Simulation summary

DFT-r2SCAN run on Rh₅Pd₂Pt₅ (C2/m) finished: states at Fermi level with spin-orbit coupling = 1.39 per eV per atom
DFT-r2SCAN run on CuPuF₅ (C2/c) finished: states at Fermi level with spin-orbit coupling = 0.87 per eV per atom
r²SCAN+rVV10 run on Y8SbTe4Se3 (R-3m) finished: states at Fermi level with spin-orbit coupling = 0.43 per eV per atom
DFT-r2SCAN run on AgBi3O6 (Cmc21) finished: states at Fermi level with spin-orbit coupling = 0.17 per eV per atom
DFT-r2SCAN run on LaScPt₂Ga₂ (P3̄m1) finished: states at Fermi level with spin-orbit coupling = 0.54 per eV per atom
DFT-r2SCAN run on PdPt₂Te₄ (C2/m) finished: states at Fermi level with spin-orbit coupling = 0.42 per eV per atom
DFT-r2SCAN run on ScPtAl2 (Cmcm) finished: states at Fermi level with spin-orbit coupling = 0.39 per eV per atom, cohesive energy with spin-orbit coupling = 5.13 eV/atom
DFT-r2SCAN run on Ta₂AlC (R3m) finished: states at Fermi level with spin-orbit coupling = 0.35 per eV per atom, cohesive energy with spin-orbit coupling = 7.14 eV/atom
DFT-r2SCAN run on Y₄RuSb (C2/c) finished: states at Fermi level with spin-orbit coupling = 0.86 per eV per atom
r²SCAN+rVV10 run on Ag₂ICl₄ (C2/m) finished: states at Fermi level with spin-orbit coupling = 0.61 per eV per atom
DFT-r2SCAN run on ZnAuO₂ (R3̄m) finished: states at Fermi level with spin-orbit coupling = 0.64 per eV per atom
DFT-r2SCAN run on BaAu₉Zn₃ (C2/m) finished: states at Fermi level with spin-orbit coupling = 0.29 per eV per atom